Simulation summary

Formula & Symmetry & Theory & Result \\
\hline
tetragonal CdPb3S4 & P4/mmm & DFT-LDA & lowest optical-branch frequency at the BZ center (negative for an imaginary mode) -42.51 cm⁻¹ \\
orthorhombic Ta2CaKO6 & Cmmm & HSE06 hybrid DFT & calculated energy gap 0.0 eV \\
monoclinic Sn2HgCdMg4Se8 & Pm & DFT (PBEsol) & calculated energy gap 1.0 eV \\
tetragonal Pt3CaB & P4mm & TM & formation energy -0.6 eV per atom \\